r²SCAN+rVV10 run on zinc blende polymorph of Al₀.₆₇Sc₀.₃₃N with an anion-site As fraction of 2.08%, fully relaxed Al₃₂Sc₁₆N₄₇As supercell, one special quasi-random structure finished: average effective coordination number of As = 4.0, mean bond length around As = 2.322 angstrom
r²SCAN+rVV10 run on layered hexagonal (held flat) Al₀.₆₇Sc₀.₃₃N with As on 8.33% of the anion sites, fully relaxed Al₃₂Sc₁₆N₄₄As₄ supercell, one special quasi-random structure finished: average effective coordination number of As = 4.9, mean bond length around As = 2.423 angstrom